crystal & symmetry & theory & remark & result \\
\hline
tetragonal Pd5Ni2Sb & I4/mmm, tetragonal & r²SCAN & doubtful & volume 14.6 Å³ per atom \\
monoclinic In2Sc3BN6 & Pm, monoclinic & GGA-PBEsol & doubtful & electron effective mass m* 0.65 mₑ \\